Simulation summary

LDA gives TlInSe2O6F2 (Pm) (remark: doubtful: the cell and its end members may not have kept one structure) an energy of mixing ΔE_mix (reference states: InSeO₃F and TlSeO₃F, both in space group P21/m) of 6.169 meV per atom.